* B1 MgO, Mg-site Cd, charge +1, spin 1/2, about D2h symmetry, nucleus: Cd with 6 O at 2.14 to 2.22 Å, part of the defect, 2.14 Å from the atom with the most spin: PBEsol on HSE06 geometries (remark: the isotropic part lacks core polarization) isotropic hyperfine parameter a(¹¹¹Cd) 197 MHz, b(¹¹¹Cd) [A∥ = a + 2b] 53.9 MHz